Calculated properties

| Crystal | Symmetry | Case | Functional | N(E) within ~0.4 eV of EF [states/eV per atom] |
|---|---|---|---|---|
| Mo4NbTaP6 | P-6m2 | neutral point defect Mo_Ta, 48-atom cell | PBEsol | 0.421 |
| GaLa4Sb | C2/c | - | r2SCAN | 1.000 |